- In$_{5}$P$_{3}$As$_{2}$ (C2/m, No. 12), germanium at the phosphorus position (Ge$_\text{P}$) (site 2 of 2), 1 out of 9: HSE ΔE$_{sub}$ 0.85 eV
- palladium selenide (Pd$_{2}$Se$_{3}$) (R$\bar{3}$c, No. 167), tellurium at the selenium position (Te$_\text{Se}$), 1 out of 24: GGA-PBEsol ΔE$_{sub}$ 0.08 eV
- indium gallium antimonide (InGa$_{5}$Sb$_{6}$) (P2, No. 3), tin at the antimony position (Sn$_\text{Sb}$) (next to 3 Ga and 1 In), 1 out of 12: AM05 (remark: doubtful: it includes the strain energy of another functional's geometry) ΔE$_{sub}$ 0.55 eV
- NH$_{4}$At (P$\bar{4}$3m, No. 215), phosphorus at the nitrogen position (P$_\text{N}$), 1 out of 8: r²SCAN ΔE$_{sub}$ 2.08 eV
- Mg3BN3 (P4/mmm), Re substituting for Mg (4-fold site), 1 in 24: r²SCAN ΔE$_{sub}$ 3.89 eV
- SrPt6Ga4 (P-6m2), Hg substituting for Ga (9-fold site), 1 in 12: PET-OMat-S (machine-learned potential) ΔE$_{sub}$ 2.69 eV
- gold silver sulfide (AuAgS$_{4}$) (P2/c, No. 13), arsenic at the sulfur position (As$_\text{S}$) (site 1 of 2), 1 out of 16: HSE (remark: doubtful: it includes the strain energy of another functional's geometry) ΔE$_{sub}$ 0.71 eV
- AlBAs$_{2}$ (P$\bar{4}$m2, No. 115), phosphorus at the arsenic position (P$_\text{As}$) (next to 2 Al and 2 B), 1 out of 16: vdW-DF-cx (remark: doubtful: it includes the strain energy of another functional's geometry) ΔE$_{sub}$ -0.39 eV